Computed values

With r²SCAN, we obtain for trigonal Co2AlSi2 in P-3m1 a mean Bader basin volume (Co) of 14.7 Å³, a mean Bader basin volume (Al) of 4.7 Å³ and a mean Bader basin volume (Si) of 13.1 Å³.